Computed values

RuNiAl12 [Amm2], neutral Al vacancy (VAl) (next to 10 Al and 1 Ni), 42-atom supercell, referenced to the pure elements by r²SCAN+SOC (remark: doubtful: it includes the strain energy of another functional's geometry) -> energy of formation -0.2 eV